DFT results

* CuGe2P3 [Cc]: GGA-PBEsol computed HOMO-LUMO gap 0.000 eV
* Fe6AlGe [P-6m2, #187]: r²SCAN density of states N(E) averaged over approximately EF ± 0.4 eV 0.578 states/eV per atom, DOS spin polarization near EF -37.29 %, maximum local spin moment 2.662 μ_B
* CrB-type NbB: OFR2 density of states N(E) averaged over approximately EF ± 0.4 eV 0.243 states/eV per atom
* BaSrZnAl [R3m, #160], neutral oxygen in an interstitial position, simulation box of 28 atoms: GGA-PBEsol density of states N(E) averaged over approximately EF ± 0.4 eV 0.932 states/eV per atom
* Mg2Zn2S3Te [Cm, #8]: rev-vdW-DF2 computed minimum direct band gap 1.077 eV
* (101) Pt4AgCu5 surface [P4/mmm, #123], 5.4 Å slab: optPBE-vdW computed energy gap 0.00 eV
* TaMoN2 [P-3m1, #164]: MACE-MPA-0 (machine-learned potential) compression modulus 378 GPa
* La2Ni2GeSi [P-6m2], neutral Ni vacancy (next to 3 Ge), 24-atom cell, from the pure elements: r²SCAN formation energy 0.84 eV
* Co4Pt5Ni [P4/mmm, #123], manganese-for-cobalt substitution (site 2 of 2), 25% Mn-doped: SOGGA11 density of states N(E) averaged over approximately EF ± 0.4 eV 1.272 states/eV per atom, DOS spin polarization near EF -44.19 %, total spin moment per cell 11.97 μ_B, maximum local spin moment 3.632 μ_B
* Ba2Ag2AsSb [P-6m2, #187], silicon-for-arsenic substitution, 1 out of 4: HSE computed widest band gap in the vicinity of the Fermi level 0.423 eV, computed HOMO-LUMO gap 0.000 eV
* Ta8V3Mo [I4mm, #107]: HISS computed energy gap 0.00 eV
* La3MnGaSe7 [P6_3, #173], phosphorus-for-selenium substitution (site 2 of 3), 1 out of 28: r²SCAN+rVV10 (remark: not the ground state; doubtful: it includes the strain energy of another functional's geometry) ΔE_sub 2.42 eV